Q: What does r2SCAN+rVV10 give for the (100) monoclinic PbLaSe3 surface (space group #14)?
A: The valence band maximum below the vacuum level is 4.82 eV.

Task: estimate the r2SCAN+rVV10 result for monoclinic Ag2HgSnTeSe3 (space group #8).
Answer: rigidity modulus 12 GPa and tensile modulus 32 GPa

Q: What does the study of doping limits (r2SCAN, against HSE06's band edges) give for tetragonal PbTiO3 (space group P4mm)?
A: The EC − EF at the n-type doping limit is 0.56 eV and the p-type Fermi-level pinning energy above the valence-band maximum is 0.27 eV.

Q: What does r2SCAN meta-GGA give for a dilute Nb solute in HfTi5N5 (space group C2/m)?
A: The E_sol(Nb) is 0.29 eV, the solution energy of Nb at the solubility limit is 0.29 eV and the Nb-induced volume change per dopant atom is 1.6 Å3.

Task: estimate the HSE06 hybrid DFT result for thortveitite-type In2Ge2O7.
Answer: computed smallest direct band-gap energy Eg,dir 3.86 eV and computed band gap including spin-orbit coupling 3.86 eV
As measured, it has a band gap of 4.43 eV.

Task: estimate the r2SCAN meta-GGA result for hexagonal La3Pt5 (space group #189).
Answer: rigidity modulus 31 GPa and tensile modulus 86 GPa

Task: estimate the r2SCAN+rVV10 result for tetragonal LaZn3In (space group #107).
Answer: cell volume per atom 20.9 Å^3/atom

Task: estimate the DFT (PBEsol) result for the (001) tetragonal SrRu2Sb2 surface (space group #139).
Answer: surface energy per unit area 0.69 J/m2

Task: estimate the r2SCAN, against HSE06's band edges result for a copper atom occupying a titanium lattice site (CuTi) in monoclinic La2Ti2O7.
Answer: donor ionization energy 3.12 eV, defect acceptor level above the valence band edge 1.36 eV and deepest defect energy level (above the VBM or below the CBM, whichever is closer) 2.19 eV

Task: estimate the r2SCAN meta-GGA result for monoclinic Ag8Cu8Hg7NiGe8S32 (space group #5).
Answer: heat of formation -0.33 eV per atom

Task: estimate the r2SCAN meta-GGA result for monoclinic NaYMgWO6 (space group #4).
Answer: density ρ 6.05 g/cm^3, E_hull (compound itself excluded from the hull) -14 meV/atom and cohesive energy 6.11 eV per atom

Q: What does r2SCAN meta-GGA give for monoclinic ordered Mg0.8Zn0.2O (space group #12)?
A: The cell volume per atom is 9.3 Å^3/atom.

Q: What does r2SCAN meta-GGA give for monoclinic Hf5O2 (space group #15)?
A: The rigidity modulus is 96 GPa and the tensile modulus is 242 GPa.

Task: estimate the r2SCAN+rVV10 result for triclinic Hg3Cd8RuSe12 (space group #1).
Answer: cell volume per atom 27.9 Å^3/atom

Q: What does r2SCAN+U give for triclinic Zn4Cr3V(P2O7)4 (space group #1)?
A: The cell volume per atom is 11.2 Å^3/atom.

Task: estimate the r2SCAN meta-GGA result for FeCrTeO6 (space group P42nm).
Answer: density ρ 5.78 g/cm^3, E_hull (compound itself excluded from the hull) 0 meV/atom and cohesive energy 4.71 eV per atom

Task: estimate the r2SCAN+rVV10 result for the (211) cubic Mg3Hg12TiS16 surface (space group #217) (remark: perhaps lowered by a distortion).
Answer: surface energy per unit area 0.43 J/m2

Task: estimate the optB86b-vdW result for trigonal PdAu2Te6 (space group #162).
Answer: monolayer ionization potential 4.80 eV, work function difference ΔΦ between the two faces of a free-standing layer 0.00 eV, computed Eg(monolayer) − Eg(bulk) 0.00 eV, net magnetic moment per unit area of a freestanding monolayer 0 μB per nm² and layer exfoliation energy 57.6 meV/Å^2

Task: estimate the r2SCAN+rVV10 result for Ga7AlP8 (space group F-43m).
Answer: density ρ 3.93 g/cm^3, E_hull (compound itself excluded from the hull) 2 meV/atom and cohesive energy 3.88 eV per atom

Q: What does PBE0 give for trigonal K8Li8Pb7GeF48 (space group #149)?
A: The computed energy band gap is 6.70 eV.

Task: estimate the r2SCAN meta-GGA result for the (114) tetragonal RuBe3 surface (space group #139).
Answer: WF 4.44 eV

Task: estimate the r2SCAN meta-GGA result for tetragonal CaNiGe3 (space group #107).
Answer: rigidity modulus 39 GPa and tensile modulus 103 GPa

Task: estimate the r2SCAN meta-GGA result for Ga4Al2O9 (space group C2/m).
Answer: density ρ 5.25 g/cm^3, E_hull (compound itself excluded from the hull) 3 meV/atom and cohesive energy 5.43 eV per atom

Task: estimate the HSE06 hybrid DFT result for rhombohedral ordered GeTe0.75Se0.25 (space group #160).
Answer: computed smallest direct band-gap energy Eg,dir 0.48 eV